Calculated properties

an O vacancy near the interface of SiO2 on the polar faces of GaN (1.8 Å into the amorphous SiO2 from interface 2, the N face, (000-1), of GaN against SiO2, at a site bonded to 1 Ga + 1 Si) was studied in hybrid DFT (HSE06) (remark: one site in one model; a metastable level; the defect moves or rebonds away from this site; not converged with the cell's size; this method missed its lab check), where its E(+2/+1) − E_V, with E_V of GaN equals 2.72 eV, its trap depth below the GaN conduction band edge, +2/+1 transition equals 0.49 eV, its (+2/+1) charge transition level above the a-SiO2 VBM equals 3.77 eV, its depth of the (+2/+1) defect level below the conduction band edge of amorphous SiO2 equals 3.70 eV, its E(+1/0) − E_V, with E_V of GaN equals 1.33 eV and its trap depth below the GaN conduction band edge, +1/0 transition equals 1.88 eV. oxygen vacancy (V_O) in the vicinity of the Al2O3/GaN(0001) interface (1.1 Å from interface 1 into the amorphous Al2O3 layer, Ga-polar GaN(0001) in contact with a-Al2O3, site with 2 Al, 1 Ga nearest neighbours) was studied in DFT (r2SCAN) (remark: one site in one model; includes a wider rearrangement of the stack; a lower structure may be missing; the same calculation in HSE06 missed its lab check), where its E(+2/0) − E_V, with E_V of GaN equals 1.80 eV. Within DFT (r2SCAN), an N vacancy near the interface of Si3N4 on the polar faces of GaN (5.3 Å deep in a-Si3N4 on N-face GaN (000-1), interface 2, 3 Si neighbours) (remark: one site in one model; a metastable level in HSE06; the glass itself may hold the carrier; includes a wider rearrangement of the stack; not converged with the cell's size; the same calculation in HSE06 missed its lab check) is found to have an E(+3/+2) − E_V, with E_V of GaN of 1.40 eV. an N vacancy near the interface of pseudomorphic Al0.25Ga0.75N on GaN(0001) (3.6 Å into the GaN from interface 2, the N face, (000-1), of GaN against Al0.25Ga0.75N, at a site bonded to 4 Ga) was studied in TASK (remark: one site in one model; the same calculation in HSE06 missed its lab check), where its E(+1/0) − E_V, with E_V of GaN equals 2.66 eV and its E(0/-1) − E_V, with E_V of GaN equals 2.70 eV.